Computed values

Calculations on AgZnGaTe3 [I-42d] (temperature: 300) with r2SCAN+rVV10 yield a lattice thermal conductivity in its best direction at 300 K by the Boltzmann equation in r2SCAN of 2.44 W/(m K), a mean lattice thermal conductivity with one isotope of each element at 300 K by the Boltzmann equation in r2SCAN of 2.30 W/(m K), a share of the heat-carrying phonons' scattering that is by four-phonon collisions at 300 K by the Boltzmann equation in r2SCAN of 21.0 %, a free path beyond which half of the heat is carried at 300 K by the Boltzmann equation in r2SCAN of 106.4 nm, a lattice thermal conductivity along a at 300 K by the Boltzmann equation in r2SCAN of 2.44 W/(m K) and a lattice thermal conductivity along b at 300 K by the Boltzmann equation in r2SCAN of 2.44 W/(m K).

With r2SCAN, we obtain for ZnBe3Te4 [I-42m] (temperature: 300) a lattice thermal conductivity in its best direction at 300 K by the Boltzmann equation in r2SCAN of 22.23 W/(m K), a mean lattice thermal conductivity with one isotope of each element at 300 K by the Boltzmann equation in r2SCAN of 24.10 W/(m K), a share of the heat-carrying phonons' scattering that is by four-phonon collisions in r2SCAN at 300 K of 7.1 %, a free path beyond which half of the heat is carried at 300 K by the Boltzmann equation in r2SCAN of 151.0 nm, a lattice thermal conductivity along a at 300 K by the Boltzmann equation in r2SCAN of 22.23 W/(m K) and a lattice thermal conductivity along b at 300 K by the Boltzmann equation in r2SCAN of 22.23 W/(m K).

With r2SCAN, we obtain for CaPbTe2 [P4/mmm] a lattice thermal conductivity in its best direction at 300 K by the Boltzmann equation in r2SCAN of 2.40 W/(m K).

Calculations on orthorhombic MgSiN2 with r2SCAN yield a lattice thermal conductivity in its best direction at 300 K by the Boltzmann equation in r2SCAN of 60.91 W/(m K).

With r2SCAN, we obtain for PbY2Te4 [P2/m] a lattice thermal conductivity in its best direction at 300 K by the Boltzmann equation in r2SCAN of 1.46 W/(m K) and a rise in the lattice thermal conductivity in r2SCAN at 300 K with one isotope of each element of 0.32 %.

With r2SCAN+rVV10, we obtain for CdIn4As4Se [R3m] a lattice thermal conductivity in its best direction at 300 K by the Boltzmann equation in r2SCAN of 10.82 W/(m K).

Calculations on Ba4Sb2O [I4mm] with r2SCAN+rVV10 yield a lattice thermal conductivity in its best direction at 300 K by the Boltzmann equation in r2SCAN of 1.43 W/(m K).

Calculations on stannite-type Cu2ZnSnS4 with r2SCAN yield a lattice thermal conductivity in its best direction at 300 K by the Boltzmann equation in r2SCAN of 10.09 W/(m K) and a rise in the lattice thermal conductivity in r2SCAN at 300 K with one isotope of each element of 1.25 %.

Calculations on ZrSnO4 [P2/c] (temperature: 300) with r2SCAN yield a lattice thermal conductivity in its best direction at 300 K by the Boltzmann equation in r2SCAN of 14.10 W/(m K), a mean lattice thermal conductivity with one isotope of each element at 300 K by the Boltzmann equation in r2SCAN of 12.58 W/(m K), a share of the heat-carrying phonons' scattering that is by four-phonon collisions at 300 K by the Boltzmann equation in r2SCAN of 2.6 %, a free path beyond which half of the heat is carried at 300 K by the Boltzmann equation in r2SCAN of 46.4 nm, a lattice thermal conductivity along a at 300 K by the Boltzmann equation in r2SCAN of 13.83 W/(m K) and a lattice thermal conductivity along b at 300 K by the Boltzmann equation in r2SCAN of 10.00 W/(m K).

With r2SCAN, we obtain for Sr4Ta2O9 [P-3c1] a lattice thermal conductivity in its best direction at 300 K by the Boltzmann equation in r2SCAN of 2.08 W/(m K).

Calculations on Na4Ca2MgGe2N6 [C2/m] (temperature: 300) with r2SCAN yield a lattice thermal conductivity in its best direction at 300 K by the Boltzmann equation in r2SCAN of 7.38 W/(m K), a mean lattice thermal conductivity with one isotope of each element at 300 K by the Boltzmann equation in r2SCAN of 4.94 W/(m K), a share of the heat-carrying phonons' scattering that is by four-phonon collisions at 300 K by the Boltzmann equation in r2SCAN of 8.0 %, a free path beyond which half of the heat is carried at 300 K by the Boltzmann equation in r2SCAN of 22.5 nm, a lattice thermal conductivity along a at 300 K by the Boltzmann equation in r2SCAN of 5.21 W/(m K) and a lattice thermal conductivity along b at 300 K by the Boltzmann equation in r2SCAN of 3.87 W/(m K).

Calculations on Pd6Ag3Te [P2/m] (temperature: 300) with r2SCAN (remark: without scattering by electrons; metallic, and in good metals electrons carry most of the heat; the lattice part leaves out scattering by electrons, so may be too high) yield a lattice thermal conductivity in its best direction at 300 K by the Boltzmann equation in r2SCAN of 1.49 W/(m K), a mean lattice thermal conductivity with one isotope of each element at 300 K by the Boltzmann equation in r2SCAN of 1.41 W/(m K), a lattice thermal conductivity along a at 300 K by the Boltzmann equation in r2SCAN of 1.32 W/(m K), a lattice thermal conductivity along b at 300 K by the Boltzmann equation in r2SCAN of 1.46 W/(m K) and a lattice thermal conductivity along c at 300 K by the Boltzmann equation in r2SCAN of 1.44 W/(m K).

Calculations on BeCdSn2P4 [I-4] with r2SCAN+rVV10 yield a lattice thermal conductivity in its best direction at 300 K by the Boltzmann equation in r2SCAN of 19.30 W/(m K).

With r2SCAN, we obtain for B20 RuGe [P2_13] a lattice thermal conductivity in its best direction at 300 K by the Boltzmann equation in r2SCAN of 8.95 W/(m K).

Calculations on Ruddlesden-Popper Ba2ZrO4 [I4/mmm] with r2SCAN+rVV10 yield a lattice thermal conductivity in its best direction at 300 K by the Boltzmann equation in r2SCAN of 4.39 W/(m K).

With r2SCAN, we obtain for columbite-type MgNb2O6 a lattice thermal conductivity in its best direction at 300 K by the Boltzmann equation in r2SCAN of 8.18 W/(m K).